We ran DFT-r2SCAN on Co3Fe4 (space group R3m, No. 160) and found that its orbital-resolved DOS at E_F for Fe 3d (eV⁻¹ per Fe atom) is 0.30 and its orbital-resolved DOS at E_F for Co 3d (eV⁻¹ per Co atom) is 0.44.
We ran DFT-r2SCAN on CuPtRhTi (space group F-43m, No. 216) and found that its orbital-resolved DOS at E_F for Ti 3d (eV⁻¹ per Ti atom) is 0.48, its orbital-resolved DOS at E_F for Rh 4d (eV⁻¹ per Rh atom) is 0.26, its orbital-resolved DOS at E_F for Pt 5d (eV⁻¹ per Pt atom) is 0.14 and its orbital-resolved DOS at E_F for Cu 3d (eV⁻¹ per Cu atom) is 0.041.
We ran DFT-r2SCAN on NaRb4F6 (space group R-3c, No. 167) and found that its orbital-resolved DOS at E_F for F 2p (eV⁻¹ per F atom) is 1.84.
When GaZr3 (space group Pm-3m, No. 221) is calculated with DFT-r2SCAN, the orbital-resolved DOS at E_F for Zr 4d (eV⁻¹ per Zr atom) is 0.70, the orbital-resolved DOS at E_F for Ga 4s (eV⁻¹ per Ga atom) is 0.015 and the orbital-resolved DOS at E_F for Ga 4p (eV⁻¹ per Ga atom) is 0.21.